tantalum(IV) sulfide (Fmm2) (Cmm2 symmetry before relaxation) was studied in HSEsol (remark: doubtful: it includes the strain energy of another functional's geometry), where its energy per atom referenced to the Fmm2 structure equals -2.31 meV per atom.